DFT results

formula	space group	case	functional	result
ordered W₀.₆Mo₀.₄N	No. 8	-0.5% biaxial strain in the (001) plane	rSCAN	near-Fermi-level density of states (DOS, window half-width ≈ 0.2 eV) 0.514 states/eV per atom
barium scandium molybdenum oxide (Ba₂ScMoO₆)	No. 225	-	MS-PBEl	near-Fermi-level density of states (DOS, window half-width ≈ 0.2 eV) 0.340 states/eV per atom
Ca2Pd3AgGa4	P-4m2	+1% biaxial strain in the (001) plane, other dimensions held	DFT (PBEsol)	near-Fermi-level density of states (DOS, window half-width ≈ 0.2 eV) 0.509 states/eV per atom; mean in-plane stress (negative in compression) 1.628 GPa
Mo₂WIr₃AlGe₂	No. 6	-	optPBE-vdW	near-Fermi-level density of states (DOS, window half-width ≈ 0.2 eV) 1.006 states/eV per atom
intermetallic Fe₅Hg	No. 65	-	DFT (PBEsol)	near-Fermi-level density of states (DOS, window half-width ≈ 0.2 eV) 0.740 states/eV per atom; spin polarisation in the vicinity of the Fermi level -32.26 %; G_VRH 65.91 GPa; modulus of elasticity (Hill average) 175.4 GPa; largest on-site spin moment 2.569 Bohr magnetons; ν (Hill average) 0.330
iron aluminum tin carbide (Fe₆AlSnC₂)	No. 225	-	DFT (PBEsol)	near-Fermi-level density of states (DOS, window half-width ≈ 0.2 eV) 1.129 states/eV per atom; spin polarisation in the vicinity of the Fermi level -36.34 %; G_VRH 151.5 GPa; modulus of elasticity (Hill average) 380.8 GPa; single-crystal elastic constant C11 516.1 GPa; single-crystal elastic constant C12 132.8 GPa
SrNi3O4	P4/mmm	-	MS1	near-Fermi-level density of states (DOS, window half-width ≈ 0.2 eV) 0.388 states/eV per atom; largest on-site spin moment 0.944 Bohr magnetons
Ti₃NbC₂N₂	No. 166	at 12 GPa	WC	near-Fermi-level density of states (DOS, window half-width ≈ 0.2 eV) 0.356 states/eV per atom
strontium gold arsenide (SrAuAs)	No. 187	+2.4% biaxial strain in the (0001) plane, other dimensions held	hybrid DFT (HSE06)	near-Fermi-level density of states (DOS, window half-width ≈ 0.2 eV) 0.030 states/eV per atom
UPt	Cmcm	+1.2% biaxial strain in the (001) plane	WC	near-Fermi-level density of states (DOS, window half-width ≈ 0.2 eV) 2.172 states/eV per atom; average vF 1.378 10⁵ m/s; spin polarisation in the vicinity of the Fermi level 36.99 %
vanadium boride (VB₄)	No. 71	-	HISS	near-Fermi-level density of states (DOS, window half-width ≈ 0.2 eV) 0.241 states/eV per atom; G_VRH 258.3 GPa; modulus of elasticity (Hill average) 595.9 GPa; ν (Hill average) 0.153; longitudinal wave velocity of the polycrystalline aggregate 12.40 km/s; polycrystalline transverse sound velocity 7.937 km/s
WNiRu	Cmmm	-	DFT (LDA)	near-Fermi-level density of states (DOS, window half-width ≈ 0.2 eV) 1.065 states/eV per atom
Ta5Fe4Cu	P4/mmm	-	HSEsol	near-Fermi-level density of states (DOS, window half-width ≈ 0.2 eV) 0.452 states/eV per atom; spin polarisation in the vicinity of the Fermi level 41.13 %; largest on-site spin moment 2.017 Bohr magnetons
magnesium platinum boride (Mg₂Pt₄B)	No. 65	-2% biaxial strain in the (001) plane	DFT (r2SCAN)	near-Fermi-level density of states (DOS, window half-width ≈ 0.2 eV) 0.281 states/eV per atom; E_strain 14.51 meV/atom; mean in-plane stress (negative in compression) -8.129 GPa
Hf3S4SeTe	P3m1	-0.8% biaxial strain in the (0001) plane	N12	near-Fermi-level density of states (DOS, window half-width ≈ 0.2 eV) 0.224 states/eV per atom
intermetallic TiNiCu₄Al₂	No. 47	+2% biaxial strain in the (010) plane, other dimensions held	r2SCAN+rVV10	near-Fermi-level density of states (DOS, window half-width ≈ 0.2 eV) 0.566 states/eV per atom